Simulation summary

InAlN2 in Pna21; HSEsol; net moment: 0.00 μB/atom